First-principles data

trigonal MoZrCN [P3m1] by LDA (remark: doubtful: it includes the strain energy of another functional's geometry) -> energy of formation -0.63 eV/atom
monoclinic Sb₄GaVSe₁₀ [Cm] by GGA-PBE -> energy of formation -0.25 eV/atom
hexagonal ordered Ge₁.₅Si₁.₅N₄ [P6̄] by GGA-PBEsol (remark: doubtful: it includes the strain energy of another functional's geometry) -> energy of formation -0.77 eV/atom
TaSiC2 [R3m] by PET-OMat-S (machine-learned potential) -> energy of formation 0.06 eV/atom
monoclinic WGeSn [C2/m] by r²SCAN -> energy of formation 0.34 eV/atom
tetragonal ordered Mg₀.₅Zn₂.₅P₂ [P4̄2m] by GGA-PBE -> energy of formation -0.09 eV/atom
SrHg [Pm-3m] by MACE-MPA-0 (machine-learned potential) -> energy of formation -0.53 eV/atom
hexagonal NbSeTe [P6̄m2], P6̄m2 ordering, 35% unlike pairs by PBE+D3(BJ) -> energy of formation -0.63 eV/atom